DFT results

Task: estimate the DFT-r2SCAN result for YLuH2O2S2 (space group No. 6).
Answer: mean atomic volume 15.1 A^3/atom